Computed values

With r2SCAN meta-GGA, we obtain for Zn at the Σ9 (221)[1-10] symmetric tilt grain boundary in fcc Rh (substituting for Rh, 1.15 solute atoms per nm²) a d_min(Zn-Rh) of 2.64 Å, a q_Bader(Zn solute) of 0.48 e and an expansion normal to the boundary relative to the clean boundary of 0.00 Å.